Calculations on v_O^{0} in BaSrCaFeO6 (#216) (30-atom cell) with PBEsol yield a density of electronic states g(E) within roughly 0.4 eV on either side of the Fermi level of 0.424 states/eV per atom, a degree of spin polarisation around E_F of -13.51 %, a net spin magnetisation per cell of 9.998 μ_B and a largest on-site spin moment of 2.234 μ_B.
With r2SCAN+rVV10, we obtain for ordered Zr0.5Ti0.5Se2 (#10) (remark: doubtful: the average over energy may be far from the value at the Fermi level itself, and can even change the other way) a density of electronic states g(E) within roughly 0.4 eV on either side of the Fermi level of 0.185 states/eV per atom.
With PBEsol, we obtain for CrTiHfN3 (#8) a density of electronic states g(E) within roughly 0.4 eV on either side of the Fermi level of 0.414 states/eV per atom, a degree of spin polarisation around E_F of -17.58 % and a largest on-site spin moment of 1.678 μ_B.
With HSE06, we obtain for NiBiTe (#156) a density of electronic states g(E) within roughly 0.4 eV on either side of the Fermi level of 0.331 states/eV per atom.